Computed values

ordered Sn0.2Si0.8C [P3m1, No. 156] (sheared by +1.12% between the [1-100] and [11-20] axes) was studied in r2SCAN, where its hole mass (harmonic mean over directions) equals 0.631 m_e.